[r2SCAN ΔSCF on r2SCAN+rVV10 geometries] clean Ru(0001), surface Ru atom (bonded to 9 Ru; level with the surface's top heavy atom; one of 16 alike): Fermi-referenced Ru 3d5/2 XPS binding energy calibrated to a single measured peak = 279.65 eV, Ru 3d5/2 binding energy shift relative to the substrate peak = -0.34 eV, initial-state contribution to the Ru 3d5/2 core-level shift relative to the substrate peak = -0.27 eV, ΔBE_final(Ru 3d5/2) vs. substrate peak = -0.07 eV